First-principles data

Formula, Space group, Functional, Lowest optical phonon at the zone centre (negative if imaginary) [cm⁻¹]
GePbPd5, P4/mmm, MACE-MPA-0 (machine-learned potential), 67.46
Y2Sn3Si2, C2/m, DFT-PBEsol, 55.74
HLaS, P-6m2, PET-OMAD-S (machine-learned potential), 164.5
Li2Ge2Se3, C2/m, DFT-PBEsol, -35.99